Calculated properties

We ran OFR2 on a lutetium atom occupying a strontium lattice site (12-fold site) in Ruddlesden–Popper O7Sr3Ti2 (1 in every 6 substituted) (remark: doubtful: the moment doesn't fit the electron count, so bands are partly filled on this k-mesh) and found that its cell spin magnetic moment is 0.747 Bohr magnetons and its largest local magnetic moment (spin contribution) is 0.197 Bohr magnetons.

When Pt substituting for Ni (site 1 of 3) in Co4Ni3Cu3 (P3m1) (16.7% Pt) is calculated with MS-B86bl, the mean density of states in a window of roughly ±0.4 eV centred on E_F is 0.806 states/eV per atom, the spin polarization ratio near the Fermi energy is -59.16 %, the cell spin magnetic moment is 17.31 Bohr magnetons and the largest local magnetic moment (spin contribution) is 1.892 Bohr magnetons.

We ran rVV10 on CoCuCrS4 (P222) and found that its mean atomic volume is 20.1 Å³ per atom.

When a neutral Hg vacancy (site 2 of 4) in CdHg4Zn3S8 (P3m1) (48-atom cell) is calculated with r²SCAN (remark: doubtful: the moment doesn't fit the electron count, so bands are partly filled on this k-mesh), the cell spin magnetic moment is 0.657 Bohr magnetons and the largest local magnetic moment (spin contribution) is 0.105 Bohr magnetons.

When N substituting for As (site 7 of 8) in In2GaBAs4 (Pm) (1 in 16) is calculated with r2SCANh, the computed energy gap between occupied and unoccupied states is 0.187 eV.

We ran r²SCAN on CoFe6(11-20) surface (R-3) (10.5-Å-thick slab) and found that its mean density of states in a window of roughly ±0.2 eV centred on E_F is 0.598 states/eV per atom, its spin polarization ratio near the Fermi energy is -57.14 % and its largest local magnetic moment (spin contribution) is 2.980 Bohr magnetons.

When a neutral oxygen vacancy (site 3 of 4) in CdMgO8Zn6 (P3m1) (vs. pure elements, 32 atoms/cell) is calculated with HSE (remark: doubtful: it includes the strain energy of another functional's geometry), the energy of formation is 4.56 eV.

We ran vdW-DF3-opt2 on the (100) surface of CaNiRuGe2 (I-4m2) (4.0 Å film) and found that its workfunction is 4.50 eV.

When AlMnPt2(110) surface (P4/mmm) (12.1-Å-thick slab) is calculated with GGA-PBEsol (remark: not the ground state), the mean density of states in a window of roughly ±0.2 eV centred on E_F is 0.445 states/eV per atom, the spin polarization ratio near the Fermi energy is -19.40 % and the largest local magnetic moment (spin contribution) is 4.201 Bohr magnetons.

We ran r²SCAN on a beryllium atom occupying a chromium lattice site in A15 Cr3Rh (1 in every 24 substituted) (remark: doubtful) and found that its mean density of states in a window of roughly ±0.4 eV centred on E_F is 0.912 states/eV per atom, its spin polarization ratio near the Fermi energy is 4.16 %, its cell spin magnetic moment is 5.069 Bohr magnetons and its largest local magnetic moment (spin contribution) is 2.828 Bohr magnetons.

When OSc4Zr (P-1) is calculated with GGA-PBEsol, the mean density of states in a window of roughly ±0.4 eV centred on E_F is 1.133 states/eV per atom.

We ran PBE0-1/3 on a titanium atom occupying a bismuth lattice site in BiBr6InK2 (R3) (1 in every 4 substituted) and found that its computed maximum gap around the Fermi energy is 3.818 eV, its computed energy gap between occupied and unoccupied states is 3.818 eV, its cell spin magnetic moment is 1 Bohr magnetons and its largest local magnetic moment (spin contribution) is 0.923 Bohr magnetons.

We ran r2SCAN+SOC on Al3CuRu2(100) surface (P4/nmm) (6.3-Å-thick slab) and found that its mean density of states in a window of roughly ±0.2 eV centred on E_F is 0.470 states/eV per atom.

We ran HSE on Lu3NiRu2 (P4/mmm) and found that its mean atomic volume is 18.3 Å³ per atom.

When CoV (Pm-3m) is calculated with r²SCAN, the mean density of states in a window of roughly ±0.4 eV centred on E_F is 0.675 states/eV per atom, the spin polarization ratio near the Fermi energy is 72.09 % and the largest local magnetic moment (spin contribution) is 1.548 Bohr magnetons.

We ran r²SCAN on Ir3Sc2Y(110) surface (P4/mmm) (9.2-Å-thick slab) (remark: doubtful) and found that its mean density of states in a window of roughly ±0.2 eV centred on E_F is 0.610 states/eV per atom.

When a germanium atom occupying an oxygen lattice site in wurtzite BeO (1 in every 24 substituted) is calculated with PBEsol+D3(BJ), the cell spin magnetic moment is 2 Bohr magnetons and the largest local magnetic moment (spin contribution) is 0.273 Bohr magnetons.

When Au substituting for Hg in Mg3Cd2HgS6 (P3m1) (1 in 4) is calculated with TASK (remark: doubtful: the moment doesn't fit the electron count, so bands are partly filled on this k-mesh), the cell spin magnetic moment is 0.556 Bohr magnetons and the largest local magnetic moment (spin contribution) is 0.158 Bohr magnetons.

We ran GGA-PBEsol on Cu6InSn (P-6m2) and found that its mean density of states in a window of roughly ±0.2 eV centred on E_F is 0.308 states/eV per atom, its modulus of rigidity (Hill average) is 42.57 GPa, its E_VRH is 114.9 GPa, its elastic stiffness c11 is 161.9 GPa, its elastic stiffness c12 is 98.76 GPa and its elastic stiffness c13 is 104.8 GPa.

When the neutral chromium self-interstitial in Cr2O8RbSc (C2/m) (vs. pure elements, 36 atoms/cell) is calculated with HSE (remark: doubtful: the cell isn't fully relaxed), the energy of formation is -1.61 eV.

When Ge2Te3(11-20) surface (R-3m) (8.1-Å-thick slab) is calculated with DFT-LDA, the workfunction is 5.02 eV.

When Ta4W5 (I4/mmm) is calculated with PET-OMat-S (machine-learned potential), the elastic stiffness c44 is 75.38 GPa, the highest zone-center phonon frequency of the computed cell is 188.1 cm⁻¹, the isotropic Poisson ratio (VRH) is 0.349, the v_L (polycrystal) is 4.416 km s⁻¹, the transverse sound velocity v_t of the polycrystalline aggregate is 2.129 km s⁻¹ and the Debye temperature from elastic constants is 277.2 K.

We ran HSE on the (11-20) surface of CrAlF6 (R-3) (9.9 Å film) and found that its E_surf is 0.93 J/m^2.

We ran HSE on Al3PtSn2Sr3 (P-62m) (remark: doubtful: it includes the strain energy of another functional's geometry) and found that its formation energy from the elements is -0.60 eV/atom.